Simulation summary

YOF (P21/c) by r2SCAN -> percentage lattice strain Δa/a at 1% volume dilatation 0.39, percent change in lattice parameter b per 1% change in volume 0.33, percent change in lattice parameter c per 1% change in volume 0.31